| compound | space group | system | method | surface energy γ [J m⁻²] |
|---|---|---|---|---|
| BiInTe₂ | R-3m | (10-14) facet, BiInTe₂-terminated, with BiInTe₂ beneath | r2SCAN+rVV10 | 0.4 |
| paramontroseite VO₂ | Pnma | (001) facet, O-terminated, with O and V beneath | r2SCAN meta-GGA | 0.5 |
| Sc₄C₂As | Cmcm | (130) facet, As-terminated, with Sc beneath | r2SCAN meta-GGA | 1.1 |
| Ruddlesden–Popper Sr3Ti2O7 | I4/mmm | (001) surface, ending in O over Sr | r2SCAN meta-GGA | 0.7 |